formula  system  method  remark  result
adsorbed SnBr4 on alpha-cristobalite SiO2(101), 4.9 single SiOH/nm²  coverage 0.61 per nm², intact  ωB97M-V//r2SCAN+rVV10  the same calculation in r2SCAN+rVV10 missed its lab check  adsorption energy (negative if bound) -0.61 eV
amorphous InGaZnO4 of low density (5.53 g/cm³)  In atom (neighbours O at 2.10, 2.11, 2.11, 2.19 and 2.21 Å; nearest metal Ga at 3.12 Å; 5.01 Å from the defect) at an O vacancy (charge +1; the missing O was bonded to 3 In and 1 Ga; nearest metals In at 1.7 Å, Ga at 2.0 Å, In at 2.5 Å, In at 2.5 Å and Zn at 3.3 Å)  HSE06 on r2SCAN geometries  not checked against measurements; a learned potential made the glass; this method's Ga and In couplings were 30 to 70% too small in two measured radicals; the isotropic part lacks core polarization; this form is never the stable one in HSE06  isotropic ¹¹⁵In hyperfine coupling 128 MHz; principal ¹¹⁵In hyperfine value (smallest in size) 125 MHz; principal ¹¹⁵In hyperfine value (middle in size) 125 MHz; principal ¹¹⁵In hyperfine value (largest in size) 134 MHz